Computed values

beta-N4Si3, substitutional sulfur impurity at the nitrogen site (SN), charge -2, spin 1/2, on the N site with 3 Si at a mean 1.74 Å, about C1 symmetry, nucleus: N with 3 Si at 1.71 to 1.80 Å, 1.8 Å from the atom with the most spin by PBEsol on HSE06 geometries (remark: this charge is never the stable one) → isotropic ¹⁴N hyperfine coupling a 39.7 MHz, axial ¹⁴N hyperfine coupling b (A∥ = a + 2b) 2.78 MHz, quadrupole coupling eQVzz/h of ¹⁴N -2.22 MHz, net spin on the atom (in its Voronoi cell) 0.070 electrons